First-principles data

When Mo2N in R-3m is calculated with DFT-LDA, the electronic density of states near the Fermi level (within about 0.2 eV) is 0.583 states/eV per atom and the mean magnitude of the group velocity on the Fermi surface is 3.993 10⁵ m/s.

We ran GW (G0W0 from PBEsol) on F6 Li1 P1 in R-3 and found that its computed energy band gap is 12.7 eV.

When Ga2 S2 Te1 in I4/mmm is calculated with DFT (PBEsol), the volume per atom is 19 A^3/atom.

We ran DFT (PBEsol) on ordered NaLiTe$_{0.5}$Se$_{0.5}$ in R3m and found that its min. optical phonon freq. at Γ (imag. as negative) is 56.39 1/cm.